{"compound": "ThAsSe", "space_group": "P4/nmm", "method": "r²SCAN", "E_form [eV atom⁻¹]": -1.64}
{"compound": "Ru1 Si2", "space_group": "No. 64", "method": "GGA-PBEsol", "modulus of rigidity (G) [GPa]": 118, "Young's modulus [GPa]": 295}
{"compound": "Co3 Fe1 Zr2", "space_group": "No. 166", "method": "r2SCAN+DMFT at 600 K with a fixed double counting", "visible light transmittance of a 10 nm metal film (DMFT) [%]": 14, "paramagnetic gap from the DMFT optics calculation [eV]": 0.0, "DMFT optical spectral weight below 0.5 eV relative to band theory [%]": 96, "optical absorption coefficient α at λ = 5000 nm (DMFT) [per μm]": 28.2, "R(5000 nm) from DMFT [%]": 84, "DMFT solar absorptance of a flat surface [%]": 32.4}
{"compound": "CsS3", "space_group": "P-1", "method": "HSE", "calculated smallest direct band-gap energy Eg,dir [eV]": 2.75}
{"compound": "Bi2 Ga2 Sn1", "space_group": "No. 139", "method": "r2SCAN+rVV10", "ωp,a [eV]": 7.92, "Drude plasma frequency for E ∥ b [eV]": 7.92, "unscreened plasma frequency along c [eV]": 7.07, "ωp (maximum over directions) [eV]": 7.92}
{"compound": "In1 Na3 O3", "space_group": "No. 2", "method": "derived from AMSET without the carriers' screening of phonons (r2SCAN's bands fitted to HSE06's, with spin-orbit coupling), and from the phonons' Boltzmann equation (r2SCAN)", "n-type zT_max at 900 K with κ_lat extrapolated from 300 K": 0.1557}
{"compound": "Ba1 Cd4 Er1", "space_group": "No. 191", "method": "r2SCAN with the coupling to phonons", "linear specific heat coefficient at the r2SCAN level [mJ/(mol K²)]": 15.50}
{"compound": "LiAsF6·3H2O", "space_group": "P63mc", "method": "r2SCAN+rVV10", "modulus of rigidity (G) [GPa]": 13, "Young's modulus [GPa]": 33}
{"compound": "ordered Mg0.75Cd0.25Te", "space_group": "No. 115", "system": "temperature: 600, bands: hse06, carriers: electrons, doping: 19", "method": "AMSET (r2SCAN's bands fitted to HSE06's, with spin-orbit coupling)", "AMSET electron drift mobility at T = 600 K [cm2/V·s]": 88, "AMSET-calculated n-type mobility at 600 K along the axis with the second-highest mobility [cm2/V·s]": 91, "polar optical phonon (POP) fraction of intrinsic electron scattering at 600 K [%]": 96, "intrinsic electron–polar-phonon scattering rate at 600 K [per ps]": 98.6, "electron mobility at n = 10¹⁹ cm⁻³ and 600 K (AMSET) [cm2/V·s]": 142, "σ (AMSET, ne = 10¹⁹ cm⁻³, T = 600 K) [S/cm]": 228}
{"compound": "CoMn2O4", "space_group": "I41/amd", "system": "(103) surface", "method": "r²SCAN", "surface energy per unit area [J/m^2]": 1.19}
{"compound": "Ir1 Na1 O4 Y1", "space_group": "No. 14", "method": "r²SCAN", "remark": "the magnetic order is undecided", "net spin moment [Bohr magnetons per atom]": 0.14}
{"compound": "Ba1 Te3", "space_group": "No. 113", "method": "Boltzmann equation in the hybrid HSE06", "coherence fraction κC/κL at 300 K (HSE06, BTE) [%]": 13.42, "HSE06 anisotropy ratio (max/min) of the lattice thermal conductivity at 300 K": 1.12, "phonon thermal conductivity κph at 300 K in the direction of poorest heat conduction, calculated with HSE06 [W m-1 K-1]": 0.59, "HSE06 average phonon linewidth-to-frequency ratio at 300 K [%]": 3.7, "average κL at 300 K (HSE06, BTE) [W m-1 K-1]": 0.61}
{"compound": "As1 Hf1", "space_group": "No. 225", "method": "r²SCAN", "net spin moment [Bohr magnetons per atom]": 0.00}
{"compound": "Cd2 O8 Ti3", "space_group": "No. 186", "method": "r2SCANh", "E_form [eV atom⁻¹]": -2.69}
{"compound": "ScGa3N4", "space_group": "Cm", "method": "r²SCAN", "lattice thermal conductivity along the most conductive direction at 300 K (BTE, r2SCAN) [W m-1 K-1]": 81.43}
{"compound": "As2 Ca2 Mn1 O2 Zn2", "space_group": "No. 139", "method": "r²SCAN", "remark": "the magnetic order is undecided", "net spin moment [Bohr magnetons per atom]": 0.00}
{"compound": "Sc5GeSe5", "space_group": "C2/m", "method": "GGA-PBEsol", "room-temperature resistivity [μΩ cm]": 26.8}
{"compound": "O12 Te1 Y6", "space_group": "No. 148", "method": "r²SCAN", "D_calc [g/cm^3]": 5.49, "energy relative to the most stable decomposition products [meV per atom]": -42, "E_coh [eV atom⁻¹]": 6.62}
{"compound": "tetragonal WSi2", "space_group": "I4/mmm", "method": "GGA-PBEsol", "logarithmic average phonon frequency ω_log with spin-orbit coupling [meV]": 23.7, "product λ⟨ω²⟩ of EPC constant and mean square phonon frequency (SOC included) [meV²]": 81}
{"compound": "R-Nb2O5", "space_group": "No. 12", "method": "r2SCANh", "ε_inf": 4.44, "min. optical phonon freq. (Γ point) [cm-1]": 129, "highest phonon frequency at Γ with the non-analytical term correction [cm-1]": 1010}
{"compound": "β-SeO2", "method": "HSE06+D3", "E_form [eV atom⁻¹]": -0.65, "expt.": "SeO2 (P42/mbc): formation enthalpy = -225.35 kJ/mol (298 K)"}
{"compound": "ordered Mg0.125Zn0.875O", "space_group": "No. 156", "method": "DD-r2SCANH with spin-orbit coupling", "calculated band gap Eg [eV]": 3.76}
{"compound": "As3 La4 S1", "space_group": "No. 65", "method": "r²SCAN", "electron-phonon resistivity at 300 K along the direction of highest conductivity [μΩ cm]": 24.33}
{"compound": "Be2 Co3 Lu1", "space_group": "No. 191", "method": "GGA-PBEsol", "maximum magnetic moment on an individual atom [μB]": 0.75, "μ_0M_s [T]": 0.33, "absolute value of the spin polarization at EF [%]": 62, "min(E_non-FM) − EFM [meV per magnetic atom]": 8}